DFT results

According to DFT-PBE, Ge4PbC3 (P3m1, #156) has a near-Fermi-level density of states (DOS, window half-width ≈ 0.2 eV) of 0.212 states/eV per atom. At the DFT-PBEsol level, purple plague (AuAl2) (-0.5% uniaxial deformation along [111]) shows a near-Fermi-level density of states (DOS, window half-width ≈ 0.2 eV) of 0.305 states/eV per atom, a mean carrier speed at the Fermi energy of 10.85 10⁵ m/s, a total energy per atom referenced to zero strain of 0.216 meV per atom and a stress along the uniaxial loading direction (positive for tension) of -0.748 GPa. At the DFT-PBEsol level, HfTaSi (Amm2, #38) (+1.5% uniaxial deformation along [010]) shows a near-Fermi-level density of states (DOS, window half-width ≈ 0.2 eV) of 0.717 states/eV per atom. According to DFT-PBE, MoReSe4 (Cm, #8) (in the unit cell of MoReTe4) has a near-Fermi-level density of states (DOS, window half-width ≈ 0.2 eV) of 0.529 states/eV per atom and a largest local magnetic moment (spin contribution) of 0.000 μ_B. At the vdW-DF-cx level, WRuN (P4/nmm, #129) (-1.2% uniaxial deformation along [100]) shows a near-Fermi-level density of states (DOS, window half-width ≈ 0.2 eV) of 0.710 states/eV per atom. At the DFT (LDA) level, ordered Zr0.75Ti0.25N (R-3m, #166) (+5.4% shear, axes [1-100] and [0001]) shows a near-Fermi-level density of states (DOS, window half-width ≈ 0.2 eV) of 0.355 states/eV per atom. According to DFT-PBE, MoVSe4 (P-6m2) has a near-Fermi-level density of states (DOS, window half-width ≈ 0.2 eV) of 0.214 states/eV per atom, a spin polarisation near the Fermi level of -30.90 % and a largest local magnetic moment (spin contribution) of 0.858 μ_B. According to DFT-PBEsol, Mn2Fe3 (Fmmm, #69) has a near-Fermi-level density of states (DOS, window half-width ≈ 0.2 eV) of 1.316 states/eV per atom, a spin polarisation near the Fermi level of 47.44 % and a largest local magnetic moment (spin contribution) of 2.215 μ_B.